Computed values

According to DFT (r2SCAN), interstitial H in CaCu5-type LaCu5 (P6/mmm) has a binding energy of one added H atom of 0.20 eV, a volume that one added H atom takes up of 2.4 Å³ and a change of the cell's net moment with one H atom added of 0.00 μB.
At the DFT (r2SCAN) level, interstitial H in SmRh2B2C (I4/mmm) (remark: 4f moments left out) shows a binding energy of one added H atom of -0.43 eV, a volume that one added H atom takes up of 2.3 Å³ and a change of the cell's net moment with one H atom added of 0.00 μB.
At the DFT (r2SCAN) level, a H interstitial defect (H_i) in Y4Co2Ni2Sn (Immm) shows a binding energy of one added H atom of 0.78 eV, a volume that one added H atom takes up of 3.2 Å³ and a change of the cell's net moment with one H atom added of 0.19 μB.
According to DFT (r2SCAN), a H interstitial defect (H_i) in GdRu2SiC (Cmcm) has a binding energy of one added H atom of -0.23 eV, a volume that one added H atom takes up of 2.3 Å³ and a change of the cell's net moment with one H atom added of 0.00 μB.
According to DFT (r2SCAN), a H interstitial defect (H_i) in ThPt2B2C (I4/mmm) has a binding energy of one added H atom of -0.82 eV, a volume that one added H atom takes up of 3.4 Å³ and a change of the cell's net moment with one H atom added of 0.00 μB.
According to DFT (r2SCAN), a H interstitial defect (H_i) in MgNi6Sb (Fm-3m) has a binding energy of one added H atom of 0.40 eV, a volume that one added H atom takes up of 1.5 Å³ and a change of the cell's net moment with one H atom added of -1.12 μB.
At the DFT (r2SCAN) level, a H interstitial defect (H_i) in LaIrGe3 (I4mm) shows a binding energy of one added H atom of -0.57 eV, a volume that one added H atom takes up of 3.6 Å³ and a change of the cell's net moment with one H atom added of 0.00 μB.
According to DFT (r2SCAN), a H interstitial defect (H_i) in ZrIr3B4 (P63/m) has a binding energy of one added H atom of -1.59 eV, a volume that one added H atom takes up of 4.5 Å³ and a change of the cell's net moment with one H atom added of 0.00 μB.
At the DFT (r2SCAN) level, a H interstitial defect (H_i) in ω-FeCu2Al7 shows a binding energy of one added H atom of -0.13 eV, a volume that one added H atom takes up of 2.3 Å³ and a change of the cell's net moment with one H atom added of 0.00 μB.
At the BEEF-vdW level, a H interstitial defect (H_i) in HfCoGa5 (P4/mmm) shows a binding energy of one added H atom of -1.01 eV, a volume that one added H atom takes up of 4.3 Å³ and a change of the cell's net moment with one H atom added of 0.00 μB.
According to DFT (r2SCAN), interstitial H in SrCo2Al9 (P6/mmm) has a binding energy of one added H atom of -0.15 eV, a volume that one added H atom takes up of 2.7 Å³ and a change of the cell's net moment with one H atom added of 0.00 μB.
According to DFT (r2SCAN), a H interstitial defect (H_i) in LaPd5 (P6/mmm) has a binding energy of one added H atom of 0.21 eV, a volume that one added H atom takes up of -3.2 Å³ and a change of the cell's net moment with one H atom added of 0.00 μB.
According to DFT (r2SCAN), interstitial H in YNbSi (P4/nmm) has a binding energy of one added H atom of 0.93 eV, a volume that one added H atom takes up of 0.8 Å³ and a change of the cell's net moment with one H atom added of -0.94 μB.
At the DFT (r2SCAN) level, a H interstitial defect (H_i) in CaY4Pd2Bi (I4/mcm) shows a binding energy of one added H atom of 1.13 eV, a volume that one added H atom takes up of 0.3 Å³ and a change of the cell's net moment with one H atom added of 0.00 μB.
At the DFT (r2SCAN) level, a H interstitial defect (H_i) in Ca5Pd2Pb (I4/mcm) shows a binding energy of one added H atom of 0.98 eV, a volume that one added H atom takes up of -5.3 Å³ and a change of the cell's net moment with one H atom added of 0.00 μB.
At the DFT (r2SCAN) level, a H interstitial defect (H_i) in Li11Rh7Pd4Ga22 (C2/m) shows a binding energy of one added H atom of -0.69 eV, a volume that one added H atom takes up of 6.6 Å³ and a change of the cell's net moment with one H atom added of 0.00 μB.